## MgBeGe2P4 [I-4], +2% biaxial strain in the (110) plane
HSE06 results
computed smallest direct gap: 1.866 eV
energy relative to the unstrained cell: 8.295 meV/atom
mean in-plane stress, positive in tension: 3.317 GPa

## RhPt3 [Pm-3m]
r2SCAN+rVV10 results
remark: doubtful
mean Fermi velocity: 3.246 10⁵ m/s

## L12 TaCo3 [Pm-3m]
PET-MAD-S 1.6 (machine-learned potential) results
remark: without LO-TO splitting
highest zone-center phonon: 262 cm-1

## CaIrCu [Imma]
PBEsol results
remark: without LO-TO splitting
highest zone-center phonon: 243 cm-1

## In2Ga3N5 [I-4m2]
GFN1-xTB (tight binding) results
remark: without LO-TO splitting
highest zone-center phonon: 482 cm-1

## TiRhCu [C2/c], +4.5% (010) biaxial strain, out-of-plane dimension fixed
r²SCAN results
lowest optical phonon at the zone centre (negative if imaginary): 33.31 cm⁻¹

## Gd3AlC [Pm-3m], (001)-plane biaxial strain: -2.4%
HSEsol results
density of states within about 0.2 eV of the Fermi level: 0.310 states/eV per atom
spin polarisation near the Fermi level: -13.01 %
largest spin moment on one atom: 7.031 μB
energy relative to the unstrained cell: 17.23 meV/atom
mean in-plane stress, positive in tension: -5.038 GPa

## AuSnSb [P3m1], external pressure of 3 GPa
PBEsol results
lowest optical phonon at the zone centre (negative if imaginary): 104.4 cm⁻¹

## Mg2YAs2 [P-3m1]
WC results
density of states within about 0.2 eV of the Fermi level: 0.337 states/eV per atom

## CaAuF5 [P-1], (001)-plane biaxial strain: -0.5%
r²SCAN results
lowest optical phonon at the zone centre (negative if imaginary): 54.54 cm⁻¹
mean electronic relative permittivity: 2.276
long-wavelength refractive index (mean over directions): 1.508

## La2Sn2Te [R-3m]
r²SCAN results
density of states within about 0.2 eV of the Fermi level: 0.392 states/eV per atom
Drude plasma energy (mean over directions): 3.450 eV
Drude plasma energy (in the basal plane): 4.069 eV
Drude plasma energy (along c): 1.610 eV
resistivity times mean free path, ρλ (mean over directions): 26.27 10⁻¹⁶ Ω m²
resistivity times mean free path, ρλ (in the basal plane): 19.12 10⁻¹⁶ Ω m²

## Ga4AlN5 [I-4m2], at 4 GPa
GFN1-xTB (tight binding) results
volume: 12.3 Å³/atom